Calculations on GaBi (Pbcm) with r2SCAN+rVV10 yield a spectral bandwidth of optical hyperbolicity of 0.00 eV, a metric chroma (C*) of 2, a L* of 86, an a* of 1, a CIELAB b* of 2 and a plasma energy (minimum over polarisation directions) of 1.25 eV.

With DFT (r2SCAN), we obtain for beta-molybdenum diboride a spectral bandwidth of optical hyperbolicity of 0.00 eV, a metric chroma (C*) of 4, a L* of 74, an a* of 0.00, a CIELAB b* of 4 and a plasma energy (minimum over polarisation directions) of 5.58 eV.

With DFT (r2SCAN), we obtain for AuK4O (#63) a spectral bandwidth of optical hyperbolicity of 0.00 eV, a metric chroma (C*) of 14, a L* of 35, an a* of 10, a CIELAB b* of 10 and a plasma energy (minimum over polarisation directions) of 0.88 eV.

Calculations on Al2RuMn (#225) with DFT (r2SCAN) yield a spectral bandwidth of optical hyperbolicity of 0.00 eV, a metric chroma (C*) of 6, a L* of 72, an a* of -2, a CIELAB b* of 5 and a plasma energy (minimum over polarisation directions) of 4.73 eV.

Calculations on CuSrPF (#129) with r2SCAN+rVV10 yield a spectral bandwidth of optical hyperbolicity of 0.23 eV, a metric chroma (C*) of 4, a L* of 64, an a* of -3, a CIELAB b* of -3 and a plasma energy (minimum over polarisation directions) of 0.01 eV.

Calculations on Ti5BaN6 (#129) with DFT (r2SCAN) yield a spectral bandwidth of optical hyperbolicity of 0.48 eV, a metric chroma (C*) of 22, a L* of 58, an a* of 21, a CIELAB b* of 6 and a plasma energy (minimum over polarisation directions) of 0.19 eV.

With r2SCAN+rVV10, we obtain for rock-salt yttrium monotelluride a spectral bandwidth of optical hyperbolicity of 0.00 eV, a metric chroma (C*) of 43, a L* of 60, an a* of 17, a CIELAB b* of 40 and a plasma energy (minimum over polarisation directions) of 5.89 eV.

With DFT (r2SCAN), we obtain for GaIn6 (#57) a spectral bandwidth of optical hyperbolicity of 0.00 eV, a metric chroma (C*) of 0.0, a L* of 95, an a* of 0.00, a CIELAB b* of 0.0 and a plasma energy (minimum over polarisation directions) of 5.03 eV.

With DFT (r2SCAN), we obtain for Au3AgRb3 (#63) a spectral bandwidth of optical hyperbolicity of 0.00 eV, a metric chroma (C*) of 5, a L* of 69, an a* of -4, a CIELAB b* of -3 and a plasma energy (minimum over polarisation directions) of 1.99 eV.

Calculations on Ir3Te8 (#10) with DFT (r2SCAN) yield a spectral bandwidth of optical hyperbolicity of 0.00 eV, a metric chroma (C*) of 3, a L* of 73, an a* of 0.00, a CIELAB b* of -3 and a plasma energy (minimum over polarisation directions) of 1.83 eV.